Calculated properties

Crystal, Symmetry, System, Theory, Result
In₄B₂N₄AsP, Cm, cell parameters taken from Ga₄B₂N₄AsP, HSE, calculated smallest direct gap 1.089 eV
GeIn₂S₂Te₂, R3m, cell parameters taken from SnIn₂S₂Te₂, r²SCAN+rVV10, lowest optical phonon at the zone centre (negative if imaginary) -70.59 cm⁻¹
Ca₃La₃AsP₂S₃, Cm, -, HSE, volume 26 Å³ per atom
NiRh₃Al₆, Amm2, -, r²SCAN, energy of formation -0.8 eV per atom
ordered Al₀.₅In₀.₅Se, P4/mmm, -, AM05, density of states within about 0.4 eV of the Fermi level 0.455 states/eV per atom; highest zone-centre vibration of the computed cell 169.6 cm⁻¹; energy of mixing from InSe and AlSe in the Fm-3m structure 53.90 meV/atom
PbRuTeO₆, P312, -, LAK, mean electron mass 2.02 electron masses
Sr₂TiSnO₆, I4/m, -, RPA@r²SCAN, energy of formation -3.0 eV per atom
HfNbGe₂, R3̄m, -, r²SCAN, "resistivity times mean free path, ρλ (in the basal plane) 14.80 10⁻¹⁶ Ω m²"